Simulation summary

hexagonal MoReS4 [P-6m2], under an applied pressure of 1 GPa
functional: r2SCAN+rVV10
dilatation ΔV/V: -2.073 %

Sr2RhZnN [P4/mmm]
functional: PBEsol+DMFT
calculated E_gap: 0.00 eV

rhombohedral CaCu4In2Sn [R-3m]
functional: HSE03
electronic density of states near the Fermi level (within about 0.2 eV): 0.355 states/eV per atom

orthorhombic Ru2BC3 [Fmm2]
functional: DFT (r2SCAN)
cell volume per atom: 9.0 Å³ per atom